Relaxed structures from a DFT study of Zn at the coincidence interface of Cu(111) with N-terminated wurtzite AlN(000-1)

They can include metastable forms and reference structures, such as a clean host or a free molecule. Learned potentials proposed many of the starting structures, and made any amorphous part.

A periodic cell (Al36Cu88N36Zn), relaxed in r2SCAN with the first 31 atoms held:
161
Lattice="8.849 2.1896 0 -6.3207 6.5687 0 0 0 24.7168" pbc="T T T"
N 1.268 1.197 20.802
N 4.221 1.946 20.802
N 7.165 2.668 20.793
N -0.849 3.388 20.788
N 2.096 4.128 20.802
N 5.052 4.867 20.788
N -2.939 5.585 20.788
N -0.002 6.317 20.793
N 2.95 7.044 20.793
Al 0.83 2.898 21.421
Al 3.788 3.657 21.421
Al -4.21 4.382 21.43
Al 6.73 4.368 21.43
Al -1.256 5.09 21.43
Al 1.677 5.837 21.444
Al -3.354 7.285 21.421
Al -0.411 8.023 21.444
Al 2.526 8.738 21.444
Cu -1.247 3.169 23.728
Cu 5.062 5.321 23.728
Cu -2.551 5.35 23.728
Cu -0.003 0.985 23.821
Cu 6.315 3.136 23.768
Cu 0.018 5.347 23.768
Cu 2.548 5.335 23.821
Cu -5.069 5.356 23.768
Cu -1.281 7.52 23.821
Cu 1.264 7.533 23.75
Cu 2.514 0.971 23.884
Cu 3.793 3.137 23.884
Cu 1.278 3.162 23.884
Cu -3.799 4.604 1.12
Cu -1.268 4.618 1.12
Cu 6.327 4.608 1.119
Cu -0.008 2.425 1.168
Cu 2.527 2.42 1.208
Cu 5.07 2.413 1.18
Cu 7.583 2.414 1.157
Cu 1.263 4.626 1.18
Cu 3.799 4.614 1.169
Cu -5.071 6.79 1.179
Cu -2.529 6.79 1.168
Cu 0.006 6.802 1.157
Cu 2.522 6.804 1.157
Cu -1.275 1.686 3.208
Cu 1.257 1.682 3.226
Cu 3.795 1.686 3.226
Cu 6.32 1.686 3.218
Cu -2.532 3.877 3.193
Cu -0.012 3.873 3.21
Cu 2.521 3.882 3.227
Cu 5.052 3.885 3.21
Cu -3.788 6.062 3.209
Cu -1.263 6.061 3.208
Cu 1.259 6.069 3.218
Cu 3.791 6.073 3.208
Cu 2.523 8.254 3.218
Cu -0.007 0.961 5.271
Cu 2.527 0.958 5.278
Cu -1.273 3.144 5.281
Cu 1.257 3.141 5.277
Cu 3.783 3.15 5.277
Cu 6.305 3.151 5.266
Cu -5.053 5.341 5.267
Cu -2.532 5.334 5.28
Cu -0.005 5.325 5.266
Cu 2.528 5.335 5.269
Cu 5.051 5.338 5.28
Cu -1.273 7.522 5.269
Cu 1.259 7.526 5.265
Cu 0.005 2.421 7.349
Cu 5.04 2.413 7.32
Cu 7.58 2.429 7.293
Cu -3.806 4.588 7.346
Cu -1.28 4.612 7.346
Cu 1.26 4.593 7.321
Cu 3.786 4.585 7.349
Cu 6.328 4.602 7.347
Cu -5.06 6.798 7.321
Cu -2.552 6.797 7.348
Cu -0.025 6.785 7.292
Cu 2.534 6.779 7.292
Cu 2.52 2.412 7.352
Cu 6.358 1.685 9.303
Cu 1.227 6.09 9.303
Cu 2.506 8.201 9.304
Cu 1.279 1.641 9.435
Cu -1.192 1.667 9.435
Cu 3.806 1.714 9.433
Cu 5.117 3.842 9.414
Cu -2.535 3.867 9.447
Cu -0.019 3.937 9.412
Cu 2.48 3.866 9.434
Cu -3.856 6.012 9.414
Cu 3.74 5.993 9.433
Cu -1.304 6.128 9.43
Cu 5.353 2.082 11.405
Cu 0.13 2.65 11.43
Cu 3.925 4.372 11.43
Cu -3.933 4.5 11.425
Cu 6.476 4.545 11.426
Cu -1.294 4.775 11.425
Cu 1.404 5.026 11.406
Cu -5.516 6.705 11.405
Cu -2.804 6.793 11.428
Cu 1.252 7.512 11.389
Zn 2.524 2.414 11.589
N 5.909 1.477 13.222
N 1.653 5.822 13.22
N 2.549 8.724 13.226
N 2.967 0.748 13.29
N 0.858 2.879 13.291
N 3.758 3.639 13.293
N 6.743 4.375 13.335
N -1.272 5.095 13.333
N 4.64 6.553 13.334
Al 7.189 2.671 13.821
Al -0.02 6.333 13.82
Al 2.941 7.019 13.82
Al 1.259 1.173 13.899
Al 4.244 1.947 13.898
Al -0.843 3.396 13.891
Al 2.08 4.146 13.898
Al 5.057 4.853 13.891
Al -2.953 5.584 13.89
N -0.003 6.327 15.749
N 2.939 7.036 15.75
N 1.268 1.198 15.788
N 4.218 1.943 15.787
N 7.174 2.661 15.75
N -0.836 3.393 15.792
N 2.097 4.126 15.787
N 5.051 4.849 15.792
N -2.953 5.593 15.791
Al 0.841 2.902 16.395
Al 3.787 3.643 16.394
Al 6.744 4.36 16.369
Al -1.259 5.105 16.369
Al 1.674 5.837 16.374
Al 4.626 6.56 16.369
Al -3.365 7.29 16.395
Al -0.41 8.023 16.374
Al 2.526 8.734 16.374
N 0.844 2.904 18.293
N 3.787 3.641 18.293
N 6.74 4.365 18.277
N -1.26 5.099 18.276
N 1.683 5.83 18.279
N 4.632 6.563 18.276
N -3.368 7.292 18.293
N -0.419 8.02 18.279
N 2.528 8.746 18.279
Al 1.264 1.2 18.895
Al 4.219 1.94 18.895
Al 7.164 2.666 18.888
Al -0.847 3.393 18.88
Al 2.101 4.129 18.895
Al 5.056 4.861 18.88
Al -2.945 5.583 18.88
Al -0.001 6.316 18.888
Al 2.949 7.045 18.888

A periodic cell (Al36Cu87N36Zn), relaxed in r2SCAN with the first 31 atoms held:
160
Lattice="8.849 2.1896 0 -6.3207 6.5687 0 0 0 24.7168" pbc="T T T"
N 1.268 1.197 20.802
N 4.221 1.946 20.802
N 7.165 2.668 20.793
N -0.849 3.388 20.788
N 2.096 4.128 20.802
N 5.052 4.867 20.788
N -2.939 5.585 20.788
N -0.002 6.317 20.793
N 2.95 7.044 20.793
Al 0.83 2.898 21.421
Al 3.788 3.657 21.421
Al -4.21 4.382 21.43
Al 6.73 4.368 21.43
Al -1.256 5.09 21.43
Al 1.677 5.837 21.444
Al -3.354 7.285 21.421
Al -0.411 8.023 21.444
Al 2.526 8.738 21.444
Cu -1.247 3.169 23.728
Cu 5.062 5.321 23.728
Cu -2.551 5.35 23.728
Cu -0.003 0.985 23.821
Cu 6.315 3.136 23.768
Cu 0.018 5.347 23.768
Cu 2.548 5.335 23.821
Cu -5.069 5.356 23.768
Cu -1.281 7.52 23.821
Cu 1.264 7.533 23.75
Cu 2.514 0.971 23.884
Cu 3.793 3.137 23.884
Cu 1.278 3.162 23.884
Cu -3.8 4.606 1.121
Cu -1.266 4.619 1.121
Cu 6.328 4.607 1.12
Cu -0.009 2.426 1.173
Cu 2.528 2.421 1.215
Cu 5.07 2.412 1.187
Cu 7.584 2.414 1.165
Cu 1.265 4.628 1.187
Cu 3.801 4.615 1.174
Cu -5.072 6.793 1.186
Cu -2.529 6.791 1.173
Cu 0.007 6.803 1.165
Cu 2.522 6.805 1.165
Cu -1.275 1.688 3.217
Cu 1.253 1.687 3.236
Cu 3.794 1.682 3.236
Cu 6.321 1.685 3.234
Cu -2.531 3.878 3.188
Cu -0.011 3.88 3.219
Cu 2.527 3.885 3.237
Cu 5.058 3.883 3.219
Cu -3.793 6.061 3.218
Cu -1.263 6.061 3.218
Cu 1.262 6.07 3.234
Cu 3.793 6.074 3.218
Cu 2.522 8.256 3.233
Cu -0.011 0.963 5.291
Cu 2.515 0.957 5.287
Cu 3.794 3.143 5.286
Cu 6.315 3.146 5.291
Cu -1.272 3.153 5.281
Cu 1.263 3.157 5.287
Cu -5.063 5.34 5.291
Cu -2.535 5.333 5.281
Cu -0.002 5.339 5.292
Cu 2.531 5.342 5.291
Cu 5.057 5.338 5.28
Cu -1.269 7.521 5.291
Cu 1.26 7.528 5.295
Cu 0.012 2.428 7.334
Cu 2.522 2.414 7.346
Cu -3.81 4.591 7.347
Cu -1.276 4.62 7.348
Cu 3.789 4.582 7.335
Cu 6.332 4.601 7.347
Cu -2.555 6.802 7.335
Cu 5.061 2.409 7.357
Cu 7.59 2.409 7.354
Cu 1.258 4.616 7.358
Cu -5.074 6.788 7.355
Cu -0.008 6.806 7.356
Cu 2.513 6.785 7.355
Cu -1.195 1.666 9.391
Cu 1.282 1.654 9.428
Cu 3.801 1.717 9.428
Cu -0.027 3.899 9.414
Cu 2.488 3.866 9.429
Cu 5.09 3.876 9.414
Cu -3.814 6.029 9.412
Cu 3.738 6.004 9.392
Cu -1.295 6.134 9.392
Cu 6.36 1.729 9.454
Zn -2.533 3.874 9.489
Cu 1.195 6.073 9.457
Cu 2.542 8.188 9.454
Cu 0.027 0.822 11.435
Cu 2.651 0.831 11.418
Cu 1.092 3.096 11.418
Cu 3.833 3.313 11.418
Cu -4.024 4.519 11.406
Cu 6.515 4.461 11.407
Cu -1.229 4.848 11.407
Cu 2.401 5.371 11.437
Cu -1.171 7.613 11.437
Cu 1.26 7.518 11.56
N 8.812 2.196 13.238
N 1.718 5.851 13.236
N -0.42 7.975 13.236
N 0.846 2.914 13.324
N 3.795 3.631 13.323
N -4.206 4.383 13.306
N 6.723 4.367 13.306
N -1.256 5.081 13.307
N -3.379 7.287 13.323
Al 7.126 2.666 13.841
Al 0.015 6.281 13.843
Al 2.969 7.074 13.842
Al 1.255 1.207 13.875
Al 4.216 1.926 13.875
Al -0.849 3.379 13.861
Al 2.112 4.131 13.875
Al 5.046 4.866 13.86
Al -2.935 5.586 13.86
N 1.258 1.202 15.783
N 4.219 1.931 15.783
N 7.151 2.658 15.76
N -0.845 3.386 15.781
N 2.107 4.132 15.783
N 5.049 4.86 15.78
N -2.943 5.588 15.78
N 0.011 6.308 15.76
N 2.948 7.057 15.76
Al 0.841 2.91 16.373
Al 3.794 3.639 16.373
Al 6.734 4.364 16.364
Al -1.258 5.093 16.364
Al 1.693 5.836 16.373
Al 4.635 6.566 16.364
Al -3.372 7.285 16.374
Al -0.42 8.007 16.373
Al 2.517 8.751 16.372
N 0.844 2.908 18.287
N 3.79 3.639 18.287
N 6.737 4.365 18.278
N -1.259 5.097 18.278
N 1.689 5.832 18.282
N 4.634 6.564 18.278
N -3.37 7.29 18.287
N -0.421 8.014 18.282
N 2.524 8.75 18.282
Al 1.263 1.204 18.884
Al 4.216 1.937 18.884
Al 7.16 2.665 18.882
Al -0.847 3.391 18.872
Al 2.105 4.128 18.884
Al 5.054 4.861 18.872
Al -2.944 5.585 18.872
Al 0.002 6.313 18.882
Al 2.951 7.049 18.882

A slab (Al36Cu88N36Zn, net moment 3.9 μB), relaxed in r2SCAN with the first 31 atoms held:
161
Lattice="8.849 2.1896 0 -6.3207 6.5687 0 0 0 35.87" pbc="T T F"
N 1.267 1.196 14.029
N 4.219 1.945 14.029
N 7.164 2.667 14.021
N -0.851 3.387 14.015
N 2.095 4.127 14.029
N 5.051 4.865 14.015
N -2.94 5.584 14.015
N -0.003 6.316 14.021
N 2.949 7.043 14.021
Al 0.829 2.896 14.648
Al 3.787 3.656 14.648
Al -3.355 7.284 14.648
Al -4.211 4.38 14.658
Al 6.729 4.367 14.658
Al -1.257 5.089 14.658
Al 1.676 5.836 14.672
Al -0.412 8.021 14.672
Al 2.525 8.737 14.672
Cu -0.004 0.984 17.049
Cu 6.314 3.134 16.995
Cu -1.249 3.168 16.955
Cu -2.552 5.348 16.955
Cu 0.017 5.346 16.995
Cu 2.546 5.334 17.049
Cu 5.061 5.319 16.955
Cu -5.071 5.355 16.995
Cu -1.282 7.519 17.049
Cu 1.263 7.531 16.978
Cu 2.513 0.97 17.111
Cu 3.792 3.136 17.111
Cu 1.276 3.161 17.111
Zn 0.416 4.63 5.326
N 0.826 2.973 6.476
N -1.182 5.06 6.484
N 1.629 5.756 6.484
N 4.64 6.535 6.497
N -0.419 8 6.559
N -3.366 7.275 6.682
N 2.528 8.733 6.681
N 3.792 3.621 6.766
N 6.748 4.352 6.765
Al -2.915 5.497 6.933
Al 2.958 6.95 6.933
Al 1.245 1.28 7.014
Al 4.29 1.898 7.096
Al 7.111 2.596 7.094
Al 5.041 4.913 7.083
Al -0.013 6.365 7.121
Al -0.831 3.396 7.175
Al 2.093 4.12 7.177
N -2.931 5.588 8.949
N 2.929 7.038 8.948
N 1.261 1.218 8.968
N 4.206 1.939 9.035
N 7.167 2.67 9.032
N 5.055 4.848 9.029
N 0.001 6.31 9.042
N -0.839 3.393 9.064
N 2.102 4.122 9.065
Al -4.22 4.388 9.522
Al 0.844 2.898 9.629
Al 3.795 3.637 9.618
Al 6.736 4.363 9.613
Al -1.271 5.109 9.601
Al 1.686 5.842 9.604
Al -3.375 7.275 9.562
Al -0.422 8.016 9.593
Al 2.536 8.737 9.561
N 0.843 2.901 11.534
N 3.79 3.64 11.532
N 6.737 4.367 11.524
N -1.267 5.098 11.518
N 1.688 5.832 11.522
N 4.633 6.567 11.477
N -3.375 7.286 11.499
N -0.423 8.019 11.517
N 2.532 8.747 11.496
Al 1.265 1.195 12.107
Al 4.213 1.933 12.101
Al 7.165 2.663 12.096
Al -0.85 3.393 12.099
Al 2.104 4.129 12.109
Al 5.051 4.869 12.089
Al -2.953 5.583 12.088
Al -0.001 6.316 12.1
Al 2.955 7.048 12.094
Cu -0.009 2.427 19.12
Cu 5.068 2.41 19.133
Cu 7.582 2.413 19.109
Cu -3.803 4.606 19.062
Cu -1.266 4.619 19.063
Cu 1.265 4.628 19.133
Cu 3.8 4.613 19.12
Cu 6.327 4.606 19.063
Cu -5.074 6.794 19.132
Cu -2.532 6.791 19.121
Cu 0.005 6.803 19.11
Cu 2.521 6.805 19.11
Cu 2.527 2.421 19.165
Cu -2.534 3.876 21.125
Cu -1.277 1.683 21.159
Cu 1.252 1.685 21.188
Cu 3.793 1.682 21.189
Cu 6.32 1.682 21.183
Cu -0.01 3.881 21.164
Cu 2.525 3.884 21.189
Cu 5.057 3.878 21.165
Cu -3.799 6.059 21.164
Cu -1.262 6.061 21.16
Cu 1.261 6.072 21.183
Cu 3.788 6.074 21.16
Cu 2.518 8.254 21.183
Cu -0.016 0.954 23.242
Cu 2.516 0.953 23.24
Cu -1.276 3.146 23.21
Cu 3.791 3.144 23.239
Cu 6.314 3.141 23.24
Cu 1.257 3.153 23.239
Cu -5.069 5.338 23.242
Cu -2.533 5.332 23.211
Cu -0.003 5.339 23.242
Cu 2.524 5.345 23.242
Cu 5.051 5.34 23.211
Cu -1.265 7.519 23.242
Cu 1.257 7.525 23.258
Cu -0.011 2.415 25.276
Cu 2.519 2.413 25.297
Cu 5.056 2.405 25.312
Cu 7.577 2.4 25.326
Cu -3.798 4.605 25.273
Cu -1.272 4.597 25.272
Cu 1.257 4.615 25.313
Cu 3.786 4.603 25.277
Cu 6.307 4.603 25.271
Cu -5.077 6.787 25.314
Cu -2.54 6.788 25.28
Cu -0.001 6.799 25.33
Cu 2.507 6.796 25.329
Cu -1.296 1.68 27.309
Cu 1.236 1.684 27.338
Cu 3.789 1.659 27.339
Cu -2.537 3.867 27.328
Cu -0.013 3.857 27.346
Cu 2.534 3.884 27.338
Cu 5.04 3.879 27.346
Cu -1.264 6.036 27.315
Cu 3.796 6.078 27.311
Cu -3.789 6.058 27.353
Cu 6.304 1.711 27.454
Cu 1.23 6.037 27.458
Cu 2.55 8.238 27.457
Cu 2.441 0.942 29.336
Cu -0.142 1.126 29.327
Cu 3.837 3.083 29.335
Cu 1.281 3.22 29.335
Cu -3.823 4.579 29.308
Cu -1.263 4.614 29.308
Cu 6.332 4.571 29.307
Cu 2.732 5.364 29.328
Cu -1.353 7.32 29.328
Cu 1.253 7.524 29.381

A slab (Al36Cu87N36Zn, net moment 5.9 μB), relaxed in r2SCAN with the first 31 atoms held:
160
Lattice="8.849 2.1896 0 -6.3207 6.5687 0 0 0 35.87" pbc="T T F"
N 1.267 1.196 14.029
N 4.219 1.945 14.029
N 7.164 2.667 14.021
N -0.851 3.387 14.015
N 2.095 4.127 14.029
N 5.051 4.865 14.015
N -2.94 5.584 14.015
N -0.003 6.316 14.021
N 2.949 7.043 14.021
Al 0.829 2.896 14.648
Al 3.787 3.656 14.648
Al -3.355 7.284 14.648
Al -4.211 4.38 14.658
Al 6.729 4.367 14.658
Al -1.257 5.089 14.658
Al 1.676 5.836 14.672
Al -0.412 8.021 14.672
Al 2.525 8.737 14.672
Cu -0.004 0.984 17.049
Cu 6.314 3.134 16.995
Cu -1.249 3.168 16.955
Cu -2.552 5.348 16.955
Cu 0.017 5.346 16.995
Cu 2.546 5.334 17.049
Cu 5.061 5.319 16.955
Cu -5.071 5.355 16.995
Cu -1.282 7.519 17.049
Cu 1.263 7.531 16.978
Cu 2.513 0.97 17.111
Cu 3.792 3.136 17.111
Cu 1.276 3.161 17.111
N 0.842 2.909 6.502
N 4.634 6.559 6.502
N -0.423 8.018 6.501
N 3.791 3.639 6.729
N 6.741 4.369 6.729
N -1.265 5.098 6.729
N 1.684 5.828 6.728
N -3.372 7.289 6.729
N 2.527 8.748 6.728
Al 1.244 1.284 7.069
Al 4.29 1.914 7.068
Al 7.104 2.61 7.066
Al -0.767 3.373 7.067
Al 2.047 4.07 7.069
Al 5.036 4.933 7.067
Al -3.008 5.53 7.067
Al -0.02 6.393 7.066
Al 3.025 7.023 7.066
N 1.265 1.201 9.017
N 4.208 1.938 9.017
N 7.166 2.669 9.015
N -0.848 3.396 9.016
N 2.109 4.129 9.017
N 5.055 4.851 9.016
N -2.946 5.59 9.016
N 0.001 6.311 9.015
N 2.943 7.047 9.015
Al 0.842 2.908 9.585
Al 3.79 3.639 9.596
Al 6.74 4.368 9.592
Al -1.264 5.098 9.592
Al 1.685 5.829 9.594
Al 4.634 6.56 9.58
Al -3.372 7.289 9.596
Al -0.423 8.018 9.583
Al 2.527 8.748 9.594
N 0.842 2.907 11.512
N 3.789 3.64 11.519
N 6.738 4.367 11.512
N -1.262 5.097 11.512
N 1.685 5.829 11.515
N 4.634 6.562 11.505
N -3.37 7.29 11.519
N -0.423 8.017 11.508
N 2.526 8.749 11.515
Al 1.263 1.203 12.104
Al 4.216 1.938 12.104
Al 7.161 2.665 12.099
Al -0.847 3.392 12.094
Al 2.102 4.127 12.104
Al 5.054 4.86 12.094
Al -2.947 5.584 12.094
Al 0 6.315 12.099
Al 2.949 7.046 12.099
Cu -0.01 2.426 19.12
Cu 5.068 2.407 19.133
Cu 7.581 2.41 19.11
Cu -3.804 4.605 19.061
Cu -1.267 4.618 19.061
Cu 1.264 4.627 19.133
Cu 3.799 4.611 19.12
Cu 6.326 4.603 19.061
Cu -5.077 6.792 19.132
Cu -2.534 6.789 19.12
Cu 0.005 6.801 19.111
Cu 2.519 6.803 19.111
Cu 2.526 2.419 19.166
Cu -2.535 3.873 21.118
Cu -1.279 1.679 21.158
Cu 1.249 1.682 21.187
Cu 3.793 1.677 21.189
Cu 6.32 1.679 21.187
Cu -0.011 3.88 21.163
Cu 2.524 3.884 21.189
Cu 5.057 3.874 21.165
Cu -3.802 6.057 21.163
Cu -1.263 6.058 21.159
Cu 1.259 6.071 21.187
Cu 3.786 6.072 21.16
Cu 2.515 8.25 21.186
Cu -0.021 0.948 23.244
Cu 2.514 0.95 23.236
Cu -1.279 3.142 23.204
Cu 1.255 3.148 23.235
Cu 3.788 3.139 23.235
Cu 6.313 3.135 23.244
Cu -5.073 5.334 23.245
Cu -2.535 5.327 23.205
Cu -0.005 5.337 23.245
Cu 2.521 5.345 23.245
Cu 5.049 5.336 23.204
Cu -1.265 7.513 23.245
Cu 1.255 7.521 23.271
Cu -0.018 2.408 25.27
Cu 2.516 2.408 25.297
Cu 5.05 2.397 25.306
Cu 7.57 2.394 25.348
Cu -3.799 4.601 25.266
Cu -1.275 4.589 25.266
Cu 1.258 4.609 25.308
Cu 3.783 4.603 25.271
Cu 6.302 4.6 25.264
Cu -5.081 6.786 25.307
Cu -2.537 6.78 25.273
Cu -0.001 6.79 25.351
Cu 2.506 6.796 25.35
Cu 3.781 1.64 27.335
Cu -1.325 1.686 27.318
Cu 1.223 1.687 27.335
Cu 0 3.846 27.321
Cu -2.54 3.861 27.322
Cu 2.544 3.881 27.335
Cu 5.024 3.862 27.321
Cu -1.265 6.001 27.325
Cu -3.797 6.068 27.325
Cu 3.815 6.088 27.321
Cu 6.283 1.69 27.479
Cu 1.249 6.023 27.485
Cu 2.542 8.255 27.484
Cu 2.391 0.929 29.333
Cu -0.179 1.222 29.343
Cu 3.858 3.036 29.333
Cu 1.3 3.252 29.333
Cu -1.21 4.488 29.312
Cu 6.198 4.575 29.311
Cu -3.752 4.686 29.311
Cu 2.831 5.332 29.343
Cu -1.427 7.238 29.344
Zn 1.245 7.518 29.475

A slab (Al36Cu87N36Zn, net moment 3.9 μB), relaxed in r2SCAN with the first 31 atoms held:
160
Lattice="8.849 2.1896 0 -6.3207 6.5687 0 0 0 35.87" pbc="T T F"
N 1.267 1.196 14.029
N 4.219 1.945 14.029
N 7.164 2.667 14.021
N -0.851 3.387 14.015
N 2.095 4.127 14.029
N 5.051 4.865 14.015
N -2.94 5.584 14.015
N -0.003 6.316 14.021
N 2.949 7.043 14.021
Al 0.829 2.896 14.648
Al 3.787 3.656 14.648
Al -3.355 7.284 14.648
Al -4.211 4.38 14.658
Al 6.729 4.367 14.658
Al -1.257 5.089 14.658
Al 1.676 5.836 14.672
Al -0.412 8.021 14.672
Al 2.525 8.737 14.672
Cu -0.004 0.984 17.049
Cu 6.314 3.134 16.995
Cu -1.249 3.168 16.955
Cu -2.552 5.348 16.955
Cu 0.017 5.346 16.995
Cu 2.546 5.334 17.049
Cu 5.061 5.319 16.955
Cu -5.071 5.355 16.995
Cu -1.282 7.519 17.049
Cu 1.263 7.531 16.978
Cu 2.513 0.97 17.111
Cu 3.792 3.136 17.111
Cu 1.276 3.161 17.111
Zn -2.51 3.876 5.327
N 5.875 1.456 6.497
N -2.143 2.263 6.486
N -4.151 4.351 6.476
N -1.339 5.045 6.486
N 0.825 2.913 6.56
N 8.835 2.186 6.682
N 1.67 5.829 6.682
N 3.775 3.646 6.765
N -3.39 7.29 6.765
Al 7.076 2.705 6.934
Al -0.095 6.328 6.934
Al 3.021 7.024 7.013
Al 1.229 1.284 7.096
Al 4.27 1.92 7.084
Al -0.794 3.381 7.122
Al 2.035 4.077 7.096
Al 5.056 4.868 7.176
Al -2.956 5.574 7.176
N 7.165 2.684 8.948
N -0.008 6.297 8.948
N 1.266 1.199 9.035
N 4.206 1.938 9.03
N -0.848 3.396 9.044
N 2.111 4.13 9.035
N 2.96 7.042 8.966
N 5.053 4.859 9.064
N -2.953 5.583 9.064
Al -0.405 8.012 9.525
Al 0.84 2.909 9.595
Al 3.786 3.635 9.618
Al 6.751 4.36 9.601
Al -1.251 5.099 9.601
Al 1.674 5.838 9.561
Al 4.624 6.562 9.625
Al -3.373 7.294 9.618
Al 2.513 8.746 9.561
N 0.843 2.906 11.521
N 3.789 3.639 11.532
N 6.739 4.363 11.518
N -1.259 5.099 11.518
N 1.684 5.835 11.496
N 4.629 6.564 11.527
N -3.37 7.29 11.532
N -0.417 8.015 11.481
N 2.523 8.744 11.496
Al 1.259 1.2 12.101
Al 4.224 1.935 12.099
Al 7.16 2.659 12.094
Al -0.845 3.392 12.094
Al 2.1 4.131 12.101
Al 5.055 4.857 12.099
Al -2.944 5.586 12.099
Al 0.002 6.32 12.093
Al 2.941 7.048 12.102
Cu -0.009 2.426 19.12
Cu 5.069 2.41 19.131
Cu 7.582 2.413 19.109
Cu -3.804 4.603 19.064
Cu -1.269 4.618 19.066
Cu 1.263 4.626 19.133
Cu 3.798 4.612 19.119
Cu 6.325 4.606 19.066
Cu -5.075 6.79 19.131
Cu -2.533 6.788 19.119
Cu 0.005 6.802 19.11
Cu 2.52 6.803 19.111
Cu 2.526 2.419 19.162
Cu -2.535 3.874 21.135
Cu -1.278 1.685 21.163
Cu 1.252 1.683 21.182
Cu 3.795 1.68 21.182
Cu 6.321 1.683 21.182
Cu -0.015 3.878 21.167
Cu 2.52 3.881 21.186
Cu 5.054 3.878 21.164
Cu -3.796 6.056 21.162
Cu -1.264 6.059 21.163
Cu 1.258 6.071 21.184
Cu 3.788 6.067 21.163
Cu 2.517 8.254 21.18
Cu 2.521 0.95 23.225
Cu -0.014 0.956 23.239
Cu -1.282 3.147 23.233
Cu 1.25 3.147 23.237
Cu 3.785 3.142 23.233
Cu 6.312 3.149 23.236
Cu -5.066 5.331 23.229
Cu -2.534 5.327 23.223
Cu -0.009 5.333 23.247
Cu 2.519 5.335 23.243
Cu 5.049 5.331 23.227
Cu -1.266 7.519 23.234
Cu 1.259 7.525 23.253
Cu -0.023 2.419 25.293
Cu 2.514 2.407 25.282
Cu 5.052 2.411 25.29
Cu 7.571 2.42 25.304
Cu -3.804 4.588 25.282
Cu -1.277 4.599 25.309
Cu 1.243 4.596 25.312
Cu 3.784 4.592 25.294
Cu 6.308 4.6 25.316
Cu -5.067 6.784 25.283
Cu -2.533 6.785 25.279
Cu -0.008 6.797 25.313
Cu 2.519 6.778 25.308
Cu 1.234 1.683 27.312
Cu 3.796 1.676 27.31
Cu 2.515 3.878 27.331
Cu -3.805 6.041 27.31
Cu 2.503 8.236 27.322
Cu -1.288 1.7 27.398
Cu 6.316 1.718 27.384
Cu -2.537 3.852 27.38
Cu -0.05 3.865 27.419
Cu 5.066 3.874 27.378
Cu -1.246 6.039 27.359
Cu 1.223 6.036 27.377
Cu 3.819 6.028 27.37
Cu 0.058 0.908 29.311
Cu 1.303 3.086 29.32
Cu 3.739 3.101 29.312
Cu -5.074 5.318 29.343
Cu 2.524 5.309 29.327
Cu -2.576 5.398 29.284
Cu -1.276 7.533 29.312
Cu 1.278 7.504 29.325
Cu 2.528 0.934 29.384
